According to r2SCAN, an ordered substitutional alloy with As occupying 1/8 of the N sites in aluminium nitride (AlN) (space group P6<sub>3</sub>mc, no. 186) (wurtzite structure, neutral Al8N7As cell of symmetry P3m1, in shear on (10-10) along [-12-10], other stresses relaxed) has a bond distance r_Al–N (bond with the largest elongation, shear strain 15.8%) of 2.047 Å, a bond distance r_Al–N (bond with the largest elongation, shear strain 17.5%) of 2.066 Å, a bond distance r_Al–N (bond with the largest elongation, shear strain 19.2%) of 2.088 Å, a bond distance r_Al–N (bond with the largest elongation, shear strain 21%) of 2.113 Å, a bond distance r_Al–N (bond with the largest elongation, shear strain 24.5%) of 2.165 Å and a bond distance r_Al–N (bond with the largest elongation, shear strain 28%) of 2.222 Å.